Calculated properties

With WC, we obtain for a sheet of Nb2SnPtS8 (remark: doubtful: it includes the strain energy of another functional's geometry) an enthalpy of mixing from the two-dimensional end members NbSnS4 and NbPtS4 of the same structure type of 10.40 meV per atom.